First-principles data

We ran ωB97M-V/SMD//B3LYP-D4 on the second transition state (TS2) of Si–Si bond oxidation by the HO2⁻ anion in water, Si(SiH3)F2–SiH3 cluster model of Si (no further explicit waters, etchant at 1 mol/L, multistep oxidation; at this point: Si-O forms and Si-O breaks) and found that its Si(central)–Si(leaving) Wiberg index is 0.92, its IAO charge on the central Si atom is 1.15 e and its IAO charge q(Si) of the leaving atom is 0.37 e.
We ran ωB97M-V/SMD//B3LYP-D4 on the second transition state in the aqueous oxidation of the Si-Si bond of SiHF-Si on an edge of a ten-atom cage cut from silicon and capped with H, as on a (100) face (a cluster model of silicon) by H2O2 with NH3 (3 further explicit waters, etchant at 1 mol/L, its parts already together, multistep oxidation; at this point: Si-O forms, Si-Si breaks, O-O breaks and H transfer) and found that its Si(central)–Si(leaving) Wiberg index is 0.66, its IAO charge on the central Si atom is 0.98 e and its IAO charge q(Si) of the leaving atom is -0.04 e.
When the first intermediate in the aqueous cleavage of the Si-Si bond of SiF3-Si(OH)3 (a cluster model of silicon) by HF (3 further explicit waters, etchant at 1 mol/L, associative path; at this point: adduct) is calculated with ωB97M-V/SMD//B3LYP-D4, the Si(central)–Si(leaving) Wiberg index is 0.79, the IAO charge on the central Si atom is 1.61 e, the IAO charge q(Si) of the leaving atom is 1.38 e and the Wiberg bond order of the new Si–O bond is 0.27.
We ran ωB97M-V/SMD//B3LYP-D4 on the first-formed intermediate of Si-Si bond scission in Si(SiH3)F2-SiH3 (cluster model of silicon) by HF2⁻ in aqueous solution (1 further explicit water, etchant at 1 mol/L, associative path; at this point: adduct) and found that its Si(central)–Si(leaving) Wiberg index is 0.92, its IAO charge on the central Si atom is 1.22 e and its IAO charge q(Si) of the leaving atom is 0.30 e.
When the first intermediate in the aqueous cleavage of the Si-Si bond of Si(OH)3-Si(OH)3 (a cluster model of silicon) by HF (3 further explicit waters, etchant at 1 mol/L, associative path; at this point: adduct) is calculated with ωB97M-V/SMD//B3LYP-D4, the Si(central)–Si(leaving) Wiberg index is 0.79, the IAO charge on the central Si atom is 1.50 e, the IAO charge q(Si) of the leaving atom is 1.41 e and the Wiberg bond order of the new Si–F bond is 0.41.
We ran ωB97M-V/SMD//B3LYP-D4 on the intermediate in the aqueous oxidation of the Si-Si bond of Si(OH)3-Si(SiH3)(GeH3)2 (a cluster model of SiGe) by H2O2 (3 further explicit waters, etchant at 1 mol/L, multistep oxidation; at this point: adduct) and found that its Si(central)–Si(leaving) Wiberg index is 0.79, its IAO charge on the central Si atom is 1.58 e and its IAO charge q(Si) of the leaving atom is -0.18 e.
We ran ωB97M-V/SMD//B3LYP-D4 on the first intermediate in the aqueous cleavage of the Si-Si bond of Si(OH)3-SiH(SiH3)2 (a cluster model of silicon) by F⁻ (3 further explicit waters, etchant at 1 mol/L, associative path; at this point: adduct) and found that its Si(central)–Si(leaving) Wiberg index is 0.83, its IAO charge on the central Si atom is 1.60 e, its IAO charge q(Si) of the leaving atom is -0.10 e and its Wiberg bond order of the new Si–F bond is 0.43.
When the first saddle point for oxidation of the Si-Si bond of SiF3-SiH2OH, a cluster model of silicon, by the HO2⁻ anion in water (3 further explicit waters, etchant at 1 mol/L, multistep oxidation; at this point: Si-O forms and 3 H transfers) is calculated with ωB97M-V/SMD//B3LYP-D4, the Si(central)–Si(leaving) Wiberg index is 0.86, the IAO charge on the central Si atom is 1.58 e, the IAO charge q(Si) of the leaving atom is 0.74 e and the forming-bond Si–O Wiberg index is 0.43.
When the second transition state in the aqueous cleavage of the Si-Si bond of SiH2F-SiH3 (a cluster model of silicon) by F⁻ with NH4⁺ (3 further explicit waters, etchant at 1 mol/L, its parts already together, associative path; at this point: Si-O forms and Si-Si breaks) is calculated with ωB97M-V/SMD//B3LYP-D4, the Si(central)–Si(leaving) Wiberg index is 0.30, the IAO charge on the central Si atom is 1.38 e and the IAO charge q(Si) of the leaving atom is -0.18 e.
We ran ωB97M-V/SMD//B3LYP-D4 on the first transition state in the aqueous oxidation of the Si-Si bond of SiH-Si at a corner of a ten-atom cage cut from silicon and capped with H, as on a (111) face (a cluster model of silicon) by H2O2 with F⁻ (3 further explicit waters, etchant at 1 mol/L, its parts already together, multistep oxidation; at this point: Si-O forms and 2 H transfers) and found that its Si(central)–Si(leaving) Wiberg index is 0.96, its IAO charge on the central Si atom is 0.03 e and its IAO charge q(Si) of the leaving atom is 0.34 e.
When the intermediate in the aqueous oxidation of the Si-Si bond of Si(SiH3)2F-SiH3 (a cluster model of silicon) by H2O2 with HF (3 further explicit waters, etchant at 1 mol/L, its parts already together, multistep oxidation; at this point: adduct) is calculated with ωB97M-V/SMD//B3LYP-D4, the Si(central)–Si(leaving) Wiberg index is 0.95, the IAO charge on the central Si atom is 0.55 e, the IAO charge q(Si) of the leaving atom is 0.36 e and the Wiberg bond order of the new Si–O bond is 0.29.
We ran ωB97M-V/SMD//B3LYP-D4 on Si(OH)3–Si(SiH3)2GeH3 in aqueous solution (unreacted, with the bond to be attacked shown as a dash) and found that its Si(central)–Si(leaving) Wiberg index is 0.88, its IAO charge on the central Si atom is 1.59 e, its IAO charge q(Si) of the leaving atom is -0.25 e, its highest occupied molecular orbital (HOMO) energy is -9.617 eV and its LUMO level (possibly a diffuse orbital) is 0.720 eV.
We ran ωB97M-V/SMD//B3LYP-D4 on the second transition state in the aqueous cleavage of the Si-Si bond of Si(OH)3-Si(SiH3)3 (a cluster model of silicon) by OH⁻ (3 further explicit waters, etchant at 1 mol/L, associative path; at this point: Si-Si breaks) and found that its Si(central)–Si(leaving) Wiberg index is 0.47, its IAO charge on the central Si atom is 1.74 e and its IAO charge q(Si) of the leaving atom is -0.43 e.
When the first transition state in the aqueous cleavage of the Si-Si bond of SiH3-SiH3 (a cluster model of silicon) by OH⁻ (1 further explicit water, etchant at 1 mol/L, associative path; at this point: Si-O forms) is calculated with ωB97M-V/SMD//B3LYP-D4, the Si(central)–Si(leaving) Wiberg index is 1.01, the IAO charge on the central Si atom is 0.43 e, the IAO charge q(Si) of the leaving atom is 0.39 e and the forming-bond Si–O Wiberg index is 0.11.
When the second intermediate in the aqueous oxidation of the Si-Si bond of Si(OH)3-Si(SiH3)(GeH3)2 (a cluster model of SiGe) by peracetic acid (3 further explicit waters, etchant at 1 mol/L, multistep oxidation; at this point: adduct) is calculated with ωB97M-V/SMD//B3LYP-D4, the Si(central)–Si(leaving) Wiberg index is 0.81, the IAO charge on the central Si atom is 1.55 e and the IAO charge q(Si) of the leaving atom is -0.18 e.